Computed values

bare Ru(0001) slab, H2O adsorbed on a full inhibitor layer of CF3COOH (bound by CF3COOH → C2O2F3* + ½ H2; 6.3 per nm²), 1.57 nm² of surface per supercell by r2SCAN+rVV10 (remark: this method missed its lab check on layers' densities and losses) -> molecular adsorption energy (negative if bound) -1.34 eV
α-cristobalite SiO2(101) with 4.9 Si-H per nm², reaction Ru(PhEt)(Et-chd) → Ru(PhEt)* + Et-chd (with further changes of bonds; Ru(PhEt)(Et-chd) = (1-ethyl-1,4-cyclohexadiene)(ethylbenzene)ruthenium), 1.63 nm² cell by optB88-vdW//r2SCAN+rVV10 (remark: r2SCAN+rVV10 missed its lab check on barriers; a lower path may exist; from a constrained structure, not a true saddle) -> activation barrier (from the adsorbed state) 1.55 eV, transition-state energy (relative to the separated reactants) 0.64 eV
H-capped silicon (100)-(2×1) surface, one H on each atom of the dimers, tetraisopropoxohafnium adsorbed, A = 2.36 nm², P = 10 Pa by transition-state theory on rev-vdW-DF2//r2SCAN+rVV10 (remark: not checked against measurements) -> log10 of the equilibrium fractional coverage by the intact molecule, ignoring reactions (250 °C) -9.2
bare Cu(100) slab, reaction Ru(EtCp)2 → C14H17Ru* + H* (by C-H scission; Ru(EtCp)2 = bis(ethylcyclopentadienyl)ruthenium) at a full inhibitor layer of butanethiol (bound by BuSH → C4H9S* + ½ H2; 5.9 per nm²), A = 1.01 nm², P = 10 Pa by transition-state theory on rev-vdW-DF2//r2SCAN+rVV10 (remark: not checked against measurements; a surface atom is drawn up, over an unknown barrier; crowded by its periodic images; from a constrained structure, not a true saddle; its electronic state is in doubt; the final products' energy is unknown; with estimated vibrations) -> log10 of the net rate per site in s⁻¹, ignoring competing reactions (150 °C) -44.4, log10 of the net rate per site in s⁻¹, ignoring competing reactions (250 °C) -36.1, log10 of the net rate per site in s⁻¹, ignoring competing reactions (350 °C) -30.4
bare W(110) slab, reaction Hf(NMe2)4 → Hf(NMe2)3* + NMe2* (Hf(NMe2)4 = tetrakis(dimethylamido)hafnium) at a full inhibitor layer of octylphosphonic acid (bound by OctPO3H2 → PC8H18O3* + ½ H2; 5.4 per nm²), A = 1.48 nm², P = 10 Pa by transition-state theory on optB88-vdW//r2SCAN+rVV10 (remark: not checked against measurements; a surface atom is drawn up, over an unknown barrier; from a constrained structure, not a true saddle; its electronic state is in doubt; the final products' energy is unknown; the inhibitors move aside, over an unknown barrier; with estimated vibrations) -> log10 of the net rate per site in s⁻¹, ignoring competing reactions (150 °C) -181.8, log10 of the net rate per site in s⁻¹, ignoring competing reactions (250 °C) -148.4, log10 of the net rate per site in s⁻¹, ignoring competing reactions (350 °C) -125.7
clean (100) surface of TiN, MoCl5 adsorbed on a full inhibitor layer of benzaldehyde (bound by benzaldehyde → benzaldehyde*; 2.2 per nm²), 1.78 nm² of surface per supercell by rev-vdW-DF2//r2SCAN+rVV10 (remark: not checked against measurements) -> molecular adsorption energy (negative if bound) -3.56 eV
amorphous HfO2 surface with 6.7 F atoms per nm², reaction [C6H6N]H* + Ru(EtCp)2 → [C6H6N]Ru(EtCp)* + EtCpH (Ru(EtCp)2 = bis(ethylcyclopentadienyl)ruthenium) at a full inhibitor layer of aniline (bound by aniline → aniline*; 3.3 per nm²), A = 1.19 nm², P = 10 Pa by transition-state theory on rev-vdW-DF2//r2SCAN+rVV10 (remark: not checked against measurements; a higher saddle may lie on the way; a spectator ligand has slipped on or left its metal; one patch of a glass that a learned potential made; the slab has a lower form; with estimated vibrations) -> log10 of the net rate per site in s⁻¹, ignoring competing reactions (150 °C) -43.5, log10 of the net rate per site in s⁻¹, ignoring competing reactions (250 °C) -35.4, log10 of the net rate per site in s⁻¹, ignoring competing reactions (350 °C) -29.9
bare WC(0001), ending in W, reaction MoO2Cl2 → MoO2Cl* + Cl*, 0.88 nm² cell, gas at 10 Pa by transition-state theory on optB88-vdW//r2SCAN+rVV10 (remark: r2SCAN+rVV10 missed its lab check on sticking probabilities; a bond of the adsorbed molecule is much longer than in the gas; a lower, reacted state exists; a structure isn't fully relaxed; an upper limit; no saddle was found) -> log10 of the net rate per site in s⁻¹, ignoring competing reactions (150 °C) 4.3, log10 of the net rate per site in s⁻¹, ignoring competing reactions (250 °C) 4.2, log10 of the net rate per site in s⁻¹, ignoring competing reactions (350 °C) 4.2, log10 of the net rate per site in s⁻¹, ignoring competing reactions (450 °C) 4.1